bare Ge(100) showing the p(2×2) buckled-dimer structure, reaction NH3 → NH2* + H* (dissociative adsorption), A = 1.28 nm² per surface cell | RPBE//r²SCAN+rVV10 (remark: not checked against measurements) | energy of adsorption before reaction, with negative values for bound states -0.64 eV | reaction energy relative to the separated reactants -0.15 eV | reaction energy relative to the separated reactants, product at the best site found -0.35 eV
(101) surface of α-cristobalite SiO<sub>2</sub> with 4.9 Q³ silanols per nm², reaction O-GeCl3* + H2O → O-GeCl2(OH)* + HCl (co-reactant's ligand exchange; following O-H* + GeCl4 → O-GeCl3* + HCl; the grafted Ge is bonded to one O of the surface), in-plane supercell area of 1.63 nm² | RPBE//r²SCAN+rVV10 (remark: not checked against measurements) | energy change on reactant adsorption (adsorbed minus separated) -0.39 eV | energy of the separated products relative to the separated reactants 0.11 eV | E(adsorbed products before desorption) − E(separated reactants) 0.01 eV | ΔE<sub>des</sub> (gaseous product) 0.10 eV
fluorine-passivated α-Al<sub>2</sub>O<sub>3</sub>(0001) with 10.2 fluorine atoms per nm², ligand transfer F* + Al(C2H5)3 → C2H5* + AlF(C2H5)2, which hands C2H5 to a top Al atom (originally bonded to 2 O and 2 F), surface area of 1.37 nm² per cell | r²SCAN+rVV10 (remark: not checked against measurements; the starting site has a lower form) | energy of adsorption before the reaction step (negative if bound) -1.54 eV | net reaction energy including product desorption, relative to the separated reactants -0.50 eV | energy of reaction from the isolated reactants to the adsorbed products, without desorption -1.77 eV | E<sub>des</sub>(product) 1.27 eV
monolayer MoS2, with one top S in 16 missing, reaction AlMe3 → AlMe2* + Me* (dissociative adsorption), A = 1.40 nm² per surface cell | rev-vdW-DF2//r²SCAN+rVV10 (remark: not checked against measurements) | energy of adsorption before reaction, with negative values for bound states -0.61 eV | reaction energy relative to the separated reactants, product at the best site found 0.44 eV
hydroxylated wurtzite ZnO(0001), with 5.6 bridging OH per nm², reaction O-H* + Ga(NMe2)3 → O-Ga(NMe2)2* + HNMe2 (first ligand exchange), 1.08 nm² cell | HSE06-D3(BJ)//r²SCAN+rVV10 (remark: not checked against measurements; a more strongly bound state lies off this path; the polar slab has an unscreened field) | energy of adsorption before reaction, with negative values for bound states -2.71 eV
(2×1)-reconstructed diamond(100) surface, each dimer carbon bonded to a single H, etch step (*C)2(*CH)CH + CH3(g) → (*C)2(*CH)C• + CH4(g) (CH3• taking H), simulation cell of 1.01 nm² | HSE06-D3(BJ)//r²SCAN+rVV10 with a CCSD(T) cluster correction (remark: not checked against measurements) | energy change on adsorption of the intact reactant (negative if bound) -0.11 eV | energy of the separated products relative to the separated reactants 0.00 eV | ΔE<sub>rxn</sub> from isolated reactants to adsorbed products (before desorption) -0.14 eV | E<sub>des</sub> of the gaseous product 0.14 eV
Si(100)-(2×1), with one H on each dimer atom, reaction Si-H* + AlMe2Cl → Si-Me* + AlHMeCl (ligand's swap with surface hydrogen), 1.18 nm² cell | HSE06-D3(BJ)//r²SCAN+rVV10 with a ωB97M-V cluster correction (remark: not checked against measurements) | energy change on reactant adsorption (adsorbed minus separated) -0.64 eV | energy of the separated products relative to the separated reactants 0.03 eV | E(adsorbed products before desorption) − E(separated reactants) -0.56 eV | ΔE<sub>des</sub> (gaseous product) 0.59 eV
bare anatase TiO2(101), reaction Sn(NMe2)4 → Sn(NMe2)3* + NMe2* (dissociative adsorption), 1.16 nm² cell | RPBE//r²SCAN+rVV10 (remark: not checked against measurements) | energy change on reactant adsorption (adsorbed minus separated) 1.32 eV | reaction energy relative to the separated reactants 0.85 eV | ΔE from the isolated reactants to the product at the lowest-energy site found 0.49 eV
Si<sub>0.5</sub>Ge<sub>0.5</sub>(100)-(2×1) with its dimer atoms each bearing one Cl, etch step Cl2(g) → Cl (held as an anion, near the surface but with no covalent bond to it) + Cl (on its neighbour Si and a further Ge), with the surface's Si-Ge parted (the first reaction of Cl2 near the Si-Si back bond of (*Ge)(*Si)SiCl2; once the site has reacted with 1 Cl2), surface area of 1.22 nm² per cell | HSE06-D3(BJ)//r²SCAN+rVV10 (remark: not checked against measurements; includes the strain of a crowded layer; one random arrangement of the alloy) | energy of adsorption before the reaction step (negative if bound) -0.22 eV | reaction energy from the separated reactants to the product 0.47 eV
GaF<sub>3</sub>(01-12), fivefold site, ligand transfer F* + SiHCl(CH3)2 → H* + SiFCl(CH3)2, which hands H to a top Ga atom (originally bonded to 5 F), surface area of 2.01 nm² per cell | r²SCAN+rVV10 (remark: not checked against measurements) | energy of adsorption before the reaction step (negative if bound) -1.21 eV | net reaction energy including product desorption, relative to the separated reactants -0.10 eV | energy of reaction from the isolated reactants to the adsorbed products, without desorption -1.00 eV | E<sub>des</sub>(product) 0.89 eV
bixbyite-phase Y<sub>2</sub>O<sub>3</sub>(111) with a hydroxyl coverage of 3.1 bridging OH per nm², reaction OH* + MeOH → OMe* + H2O (surface group's replacement), in-plane supercell area of 1.94 nm² | RPBE//r²SCAN+rVV10 (remark: not checked against measurements) | energy change on reactant adsorption (adsorbed minus separated) -0.54 eV
(111) face of β-PbF<sub>2</sub>, ligand transfer F* + SiCl2(CH3)2 → Cl* + SiFCl(CH3)2, which hands Cl to a top Pb atom (originally bonded to 7 F), surface area of 1.35 nm² per cell | rev-vdW-DF2//r²SCAN+rVV10 (remark: not checked against measurements) | energy of adsorption before the reaction step (negative if bound) -0.41 eV
bare GaAs (001) slab with a c(4×4)β surface reconstruction, reaction Sb(CH3)3(g) → Sb(CH3)2* + CH3* (dissociative adsorption) at the two atoms of one dimer (bare As and bare As), middle dimer of the dimer group, 1.28 nm² slab cell | RPBE//r²SCAN+rVV10 (remark: not checked against measurements) | energy of adsorption before reaction, with negative values for bound states 0.17 eV | reaction energy relative to the separated reactants, product at the best site found 0.28 eV
otherwise H-covered InN(0001), reaction InCH3(g) + NH2* → NH(InH(CH3))* (insertion in a surface bond) at a surface In atom, H on three top atoms in four, a neighbouring In bears H, 1.30 nm² cell | rev-vdW-DF2//r²SCAN+rVV10 (remark: not checked against measurements; the surface rearranged as it relaxed) | energy of adsorption before reaction, with negative values for bound states -2.23 eV | reaction energy relative to the separated reactants -0.65 eV
bare β-Ga<sub>2</sub>O<sub>3</sub>(010) slab, etch step CH2F2(g) → CH2F (on 1 O) + F (on 2 Ga), with the surface's O-Ga formed (CH2F2 breaking its C-F bond), simulation cell of 1.37 nm² | RPBE//r²SCAN+rVV10 (remark: not checked against measurements; the surface is metastable, as it has a lower form) | energy change on adsorption of the intact reactant (negative if bound) 0.01 eV | reaction energy from separated reactants to product -1.39 eV
β-Si<sub>3</sub>N<sub>4</sub>(0001) terminated with 6.0 NH<sub>2</sub> and 6.0 NH groups per nm², reaction N-H* + LaCp3 → N-La(C5H5)2* + CpH (first ligand exchange), in-plane supercell area of 1.50 nm² | HSE06-D3(BJ)//r²SCAN+rVV10 with a ωB97M-V cluster correction (remark: not checked against measurements) | energy change on reactant adsorption (adsorbed minus separated) -1.33 eV | energy of the separated products relative to the separated reactants 0.53 eV | E(adsorbed products before desorption) − E(separated reactants) 0.00 eV | ΔE<sub>des</sub> (gaseous product) 0.53 eV
hydroxylated (0001) surface of hexagonal La<sub>2</sub>O<sub>3</sub> with 10.0 OH groups per nm², reaction O-H* + La(iPrCp)3 → O-La(iPrCp)2* + iPrCpH (first ligand exchange), A = 1.20 nm² per surface cell | HSE06-D3(BJ)//r²SCAN+rVV10 (remark: not checked against measurements) | energy of adsorption before reaction, with negative values for bound states -2.74 eV | overall reaction energy, from separated reactants to separated products -1.41 eV | reaction energy ΔE, separated reactants → separated products, at the most favorable site found -1.81 eV | energy of reaction from isolated reactants to adsorbed products, before any product desorbs -2.24 eV | energy required to desorb the gaseous product 0.83 eV
bare WC(0001), ending in W, etch step CF4(g) → CF3 (on 3 W) + F (on 1 W) (CF4 breaking its C-F bond), 0.88 nm² cell | rev-vdW-DF2//r²SCAN+rVV10 (remark: not checked against measurements) | energy of adsorption before the reaction step (negative if bound) -0.14 eV | reaction energy from the separated reactants to the product -1.32 eV | reaction energy ΔE for the same dissociation step (most stable product found relative to the isolated reactants, possibly bonded differently than in the equation) -1.59 eV
hydroxylated bixbyite In2O3(111), with 3.4 bridging OH per nm², reaction O-H* + Ti(OiPr)4 → O-Ti(OiPr)3* + iPrOH (first ligand exchange), 1.78 nm² cell | RPBE//r²SCAN+rVV10 (remark: not checked against measurements; a more strongly bound state lies off this path) | energy of adsorption before reaction, with negative values for bound states 0.81 eV
clean α-MoO<sub>3</sub>(010) surface, ligand transfer O* + SOBr2 → O-SOBr* + Br*, which hands Br to a top Mo atom (originally bonded to 6 O), surface area of 1.29 nm² per cell | rev-vdW-DF2//r²SCAN+rVV10 (remark: not checked against measurements; the slab may be too thin) | energy of adsorption before the reaction step (negative if bound) -0.30 eV | reaction energy from the separated reactants to the product 1.18 eV
ZnF2(110), ligand transfer F* + NbCl5 → Cl* + NbFCl4, which hands Cl to a top Zn atom (originally bonded to 5 F), 1.65 nm² cell | HSE06-D3(BJ)//r²SCAN+rVV10 (remark: not checked against measurements) | energy of adsorption before the reaction step (negative if bound) -1.61 eV | energy of reaction from the isolated reactants to the adsorbed products, without desorption -1.64 eV | reaction energy from the separated reactants to the separated products, in the surface's lowest form found -0.44 eV
hydroxylated rutile SnO<sub>2</sub>(110) with 4.7 terminal and 4.7 bridging OH groups per nm², reaction O-H* + WF6 → O-WF5* + HF (first ligand exchange), A = 1.29 nm² per surface cell | ωB97M-V//r²SCAN+rVV10 (remark: not checked against measurements; other bonds change too; sensitive to the slab's thickness) | energy of adsorption before reaction, with negative values for bound states -0.91 eV
pristine MgO(100) surface, reaction WF6 → WF5* + F* (dissociative adsorption), A = 1.41 nm² per surface cell | RPBE//r²SCAN+rVV10 (remark: not checked against measurements) | energy of adsorption before reaction, with negative values for bound states -0.63 eV | reaction energy relative to the separated reactants -1.78 eV | reaction energy relative to the separated reactants, product at the best site found -1.98 eV
fluorinated (-111) facet of m-HfO<sub>2</sub> carrying 18.3 F per square nanometre, etch step HCl(g) → Cl (on 1 Hf) + H (on 1 O), with the surface's Hf-F and Hf-F formed, and O-Hf and Hf-F parted (HCl splitting its H-Cl bond, starting over Hf and O), surface area of 1.31 nm² per cell | rev-vdW-DF2//r²SCAN+rVV10 (remark: not checked against measurements; the surface is metastable, as it has a lower form) | energy of adsorption before the reaction step (negative if bound) -0.29 eV | reaction energy from the separated reactants to the product 0.75 eV